NiZnSb (space group F-43m)
functional: PBEsol + spin-orbit coupling
phonon energy at which the cumulative resistivity at 77 K reaches 50% of its total: 14 meV

ε-zirconium(II) hydride (space group I4/mmm, tetragonal)
functional: r2SCAN
phonon energy at which the cumulative resistivity at 77 K reaches 50% of its total: 13 meV

orthorhombic Ti3GeN (space group Cmcm, orthorhombic)
functional: r2SCAN
phonon energy at which the cumulative resistivity at 77 K reaches 50% of its total: 21 meV

orthorhombic TaPt2 (space group Cmcm, orthorhombic)
functional: PBEsol + spin-orbit coupling
phonon energy at which the cumulative resistivity at 77 K reaches 50% of its total: 9.7 meV